First-principles data

Q: What does r2SCAN+rVV10 give for an Al2Ir4Sb3Ta3(1 1 0) slab (No. 111)?
A: The E_surf is 2.25 J/m².

Q: What does DFT (r2SCAN) give for Al2N3Pu (No. 36)?
A: The formation energy from the elements is -1.47 eV atom⁻¹.

Task: estimate the r2SCAN+rVV10 result for ordered Sn0.5Si0.5F3 (No. 166).
Answer: density 4.67 g cm⁻³, energy relative to competing phases 23 meV atom⁻¹ and cohesive energy per atom 4.77 eV atom⁻¹

Task: estimate the G0W0 with spin-orbit coupling result for Ca2GeI2Sr (No. 22).
Answer: calculated E_g 1.43 eV